HSE06, on the structure from r2SCAN gives ZnGe2F6 (space group P-3) an electronic permittivity in HSE06 of 2.41.
r2SCAN predicts that Al2OSe2 (space group P-3m1) has an electron effective mass of 0.27 m_e.